Formula	Functional	Remark	Calculated E<sub>g</sub>,ins [eV]
a-B<sub>0.6</sub>Ti<sub>0.4</sub>O<sub>1.46</sub>N<sub>0.16</sub> on InP	dielectric-dependent PBE0	a learned potential made the glass; this method failed its lab check	5.500
a-Sm<sub>0.7</sub>Si<sub>0.3</sub>O<sub>1.65</sub> on 4H-SiC	dielectric-dependent PBE0	a learned potential made the glass; 4f levels left out	6.104
a-Al<sub>2</sub>O<sub>3</sub> on Ge<sub>7</sub>Sn	dielectric-dependent PBE0	a learned potential made the glass; this method failed its lab check	7.250
a-Zn<sub>0.6</sub>Y<sub>0.4</sub>O<sub>1.2</sub> on ML WS<sub>2</sub>	dielectric-dependent PBE0	a learned potential made the glass; this method failed its lab check	4.194
amorphous Hf0.9Nb0.1O2.05 on GaN	dielectric-dependent PBE0	a learned potential made the glass	5.883
amorphous Nb0.7Zr0.3O2.35 on InGaAs2	dielectric-dependent PBE0	a learned potential made the glass; this method failed its lab check	5.316
a-Y<sub>0.7</sub>Al<sub>0.3</sub>O<sub>1.09</sub>N<sub>0.27</sub> on ML WS<sub>2</sub>	dielectric-dependent PBE0	a learned potential made the glass; this method failed its lab check	4.463
a-Sc<sub>0.7</sub>Mg<sub>0.3</sub>O<sub>0.82</sub>N<sub>0.35</sub> on GaN	dielectric-dependent PBE0	a learned potential made the glass	4.190
a-Nb<sub>0.9</sub>Si<sub>0.1</sub>O<sub>2.45</sub> on 4H-SiC	dielectric-dependent PBE0	a learned potential made the glass	5.220
amorphous Al0.6Si0.4O1.7 on Si	dielectric-dependent PBE0	a learned potential made the glass; this method failed its lab check	8.142
a-Zr<sub>0.8</sub>Sr<sub>0.2</sub>O<sub>1.1</sub>N<sub>0.47</sub> on GaN	dielectric-dependent PBE0	a learned potential made the glass	4.006
amorphous Sr0.7Y0.3O1.15 on GaN	dielectric-dependent PBE0	a learned potential made the glass	4.670
a-Al<sub>0.8</sub>Si<sub>0.2</sub>O<sub>1.6</sub> on SiGe	dielectric-dependent PBE0	a learned potential made the glass; this method failed its lab check	7.533
a-Ta<sub>0.9</sub>Zr<sub>0.1</sub>O<sub>2.45</sub> on GaN	dielectric-dependent PBE0	a learned potential made the glass	5.624